Computed values

Compound, Space group, System, Functional, Remark, Work function [eV]
YFeB, P4/nmm, "(100) surface, 5.3 Å film", GGA-PBEsol, -, 3.85
hexagonal Al3IrCa3Si2, "P-62m, No. 189", "(10-10) facet, 17.8 Å thick", GGA-PBEsol, -, 2.94
tetragonal Nb7Ta, "I4/mmm, No. 139", "(100) facet, 11.6 Å thick", GGA-PBEsol, -, 4.65
Ru2YbSi2, -, "slab model of the (100) surface, thickness ≈ 8 Å, Co substituted for the outermost Ru", HSE06 hybrid DFT, doubtful, 4.12
Ta2Te3, -, two-dimensional structure, r2SCAN meta-GGA, -, 4.53
tetragonal PdRh8, "I4/mmm, No. 139", "(110) facet, 11.4 Å thick", r2SCAN meta-GGA, -, 5.12
monoclinic Pd8Pt2Rh, "C2/m, No. 12", "(001) facet, 5.9 Å thick", GGA-PBEsol, -, 5.12
hexagonal BiInSc4N2, "P-6m2, No. 187", "(11-20) facet, 8.2 Å thick", GGA-PBEsol, -, 3.43
W2SeTe3, -, "substitutional As impurity at the Te site (As(Te)) (site 1 of 3) in a sheet, substituted fraction x = 1/18", r2SCAN meta-GGA, doubtful, 4.81
CoCu4, -, "(0001) film, about 10 Å thick ({111} on the underlying cubic axes), with Ag for the outermost Cu", WC, -, 4.80
cubic PtMn3, "Pm-3m, No. 221", "(111) facet, 6.2 Å thick", mBEEF, doubtful, 4.65
rhombohedral AlAgAu4Mg2, "R-3m, No. 166", "(11-20) facet, 11.4 Å thick", SG4, -, 4.33
Mg2Pd2Ga3, -, "(001) film, about 12 Å thick (on the ordered crystal's own axes), with In for the outermost Ga", GGA-PBEsol, -, 3.96
hexagonal GaAu2Y3Mg3, "P-62m, No. 189", "(10-10) facet, 13.1 Å thick", GGA-PBEsol, -, 3.35
tetragonal AuY2Si2, "P4/mbm, No. 127", "(100) facet, 10.2 Å thick", GGA-PBEsol, -, 3.14
tetragonal AgAuZr4, "P4/mmm, No. 123", "(110) facet, 9.2 Å thick", SG4, -, 3.65
ReTe2, -, "(001) film, about 13 Å thick, with S for the outermost Te", HSE06 hybrid DFT, -, 5.14
tetragonal PtPdCaGe2, "I-4m2, No. 119", "(100) facet, 6.4 Å thick", r2SCAN meta-GGA, -, 3.97
Mo2WNb3, -, "slab model of the (010) surface, thickness ≈ 8 Å, indexed as {100} in the underlying tetragonal cell, Cu substituted for the outermost Mo", HSE06 hybrid DFT, -, 3.67
monoclinic RuCa2Si2, "C2/m, No. 12", "(010) facet, 4.3 Å thick", HSE06 hybrid DFT, -, 2.32
PtPdTe3Se, -, "neutral Se vacancy in a sheet, 24-atom cell", r²SCAN+rVV10, doubtful, 5.51
tetragonal Y2CaO2, "I4/mmm, No. 139", "(100) facet, 3.9 Å thick", HSE06 hybrid DFT, -, 2.72
orthorhombic SnV5, "Cmmm, No. 65", "(100) facet, 8.7 Å thick", v2-sregTM, -, 4.85
Ti3Sn2N5, C2/m, "(100) surface, 5.0 Å film", r2SCAN meta-GGA, -, 3.79
AlLa6Sb2, -, "slab model of the (10-10) surface, roughly 7 angstroms thick, using the ordered phase's crystallographic axes, outermost lanthanum atoms replaced by lutetium", GGA-PBEsol, -, 3.21
Y2FeNiGe4, Amm2, "(010) surface, 4.1 Å film", r2SCAN meta-GGA, "doubtful: the cells may differ in a second way, such as a distortion that only some of them made, so their differences needn't come from the stated change", 3.68
rhombohedral AuPt2Ru, "R-3m, No. 166", "(11-20) facet, 5.5 Å thick", SOGGA, -, 5.11
PdAg3, Pmmn, "(100) surface, 4.7 Å film", BLYP, -, 4.44
IrLa2Ca, -, "slab model of the (11-20) surface, roughly 8 angstroms thick, using the ordered phase's crystallographic axes, outermost calcium atoms replaced by yttrium", GGA-PBEsol, -, 2.97
monoclinic NiPtGe2, "P21/m, No. 11", "(010) facet, 5.4 Å thick", r2SCAN meta-GGA, -, 4.74
IrB, Pnma, "(010) surface, 3.8 Å film", r2SCAN meta-GGA, -, 5.13
cubic NiAgRb2F6, "Fm-3m, No. 225", "(110) facet, 11.9 Å thick", r2SCAN meta-GGA, -, 5.96